* the gas-phase dissociative electron attachment e⁻ + CuCl(PMe3) → Cu(PMe3)⁻ (as loosely held pieces) + Cl: r2SCAN-D4//ωB97X-D3(BJ) (remark: not checked against measurements) thermodynamic threshold (T = 0 K) 4.82 eV
* electron-induced cleavage of a free Sn(SiH₃)₄ molecule into neutral Sn(SiH₃)₃, the SiH₃⁺ fragment ion and 2 outgoing electrons: B2GP-PLYP-D3(BJ)//ωB97X-D3(BJ) (remark: not checked against measurements) thermodynamic threshold (T = 0 K) 10.77 eV
* gas-phase dissociative ionization e⁻ + CF3CH=CF2 → CF2=CH + CF3⁺ + 2 e⁻, parent molecule: 1,1,3,3,3-pentafluoropropene: PBE0-D3(BJ)//ωB97X-D3(BJ) thermodynamic threshold (T = 0 K) 13.70 eV
* gas-phase dissociative ionization e⁻ + SnMe(OH)2 → Sn(OH)2⁺ + CH3 + 2 e⁻: ωB97M-V//ωB97X-D3(BJ) (remark: not checked against measurements) thermodynamic threshold (T = 0 K) 10.26 eV
* ionizing collision of an electron with a free PFCl₂ molecule producing PCl₂ + F⁺ + 2e: CCSD(T)//ωB97X-D3(BJ) (remark: not checked against measurements) thermodynamic threshold (T = 0 K) 22.32 eV
* the gas-phase dissociative electron attachment e⁻ + Pt(PF3)3 → Pt(PF3)2 + PF3⁻: B2GP-PLYP-D3(BJ)//ωB97X-D3(BJ) (remark: not checked against measurements) thermodynamic threshold (T = 0 K) 1.76 eV
* gas-phase dissociative electron attachment e⁻ + Si(CH2tBu)(OMe)3 → Si(OMe)3 + CH2tBu⁻: r2SCAN-D4//ωB97X-D3(BJ) (remark: not checked against measurements) thermodynamic threshold (T = 0 K) 3.70 eV
* gas-phase dissociative electron attachment e⁻ + BiPh3 → BiPh2 + Ph⁻: PBE0-D3(BJ)//ωB97X-D3(BJ) (remark: not checked against measurements) thermodynamic threshold (T = 0 K) 1.70 eV
* gas-phase dissociative ionization e⁻ + SiF(OMe) → Si(OMe)⁺ + F + 2 e⁻: r2SCAN-D4//ωB97X-D3(BJ) (remark: not checked against measurements) thermodynamic threshold (T = 0 K) 12.79 eV
* gas-phase dissociative ionization e⁻ + SiF2(NHMe) → SiF(NHMe)⁺ + F + 2 e⁻: r2SCAN-D4//ωB97X-D3(BJ) (remark: not checked against measurements) thermodynamic threshold (T = 0 K) 13.52 eV
* O-loss channel forming N(OH)⁻ in DEA to gaseous HONO, parent molecule: nitrous acid: B2GP-PLYP-D3(BJ)//ωB97X-D3(BJ) (remark: not checked against measurements) thermodynamic threshold (T = 0 K) 5.54 eV
* gas-phase DEA reaction WH₂Cl₄ + e⁻ → WHCl₄ + H⁻: r2SCAN-D4//ωB97X-D3(BJ) (remark: not checked against measurements) thermodynamic threshold (T = 0 K) 1.37 eV
* gas-phase ion-pair formation e⁻ + ZrCl3(NHMe) → ZrCl3⁻ + NHMe⁺ (rearranged) + e⁻: ωB97M-V//ωB97X-D3(BJ) (remark: not checked against measurements; a ground state's spin is unsure) thermodynamic threshold (T = 0 K) 8.53 eV
* gas-phase dissociative ionization e⁻ + IrCp(CO)(PF3) → IrCp(CO)⁺ + PF3 + 2 e⁻: PBE0-D3(BJ)//ωB97X-D3(BJ) (remark: not checked against measurements) thermodynamic threshold (T = 0 K) 9.97 eV
* gas-phase ion-pair formation e⁻ + Rh(allyl)2 → Rh(allyl)⁺ + allyl⁻ + e⁻: B2GP-PLYP-D3(BJ)//ωB97X-D3(BJ) (remark: not checked against measurements) thermodynamic threshold (T = 0 K) 9.21 eV
* gas-phase dissociative ionization e⁻ + NEt3 → NEt2 + C2H5⁺ + 2 e⁻, parent molecule: triethylamine: B2GP-PLYP-D3(BJ)//ωB97X-D3(BJ) (remark: this method's mean absolute error is over its lab check's limit) thermodynamic threshold (T = 0 K) 11.14 eV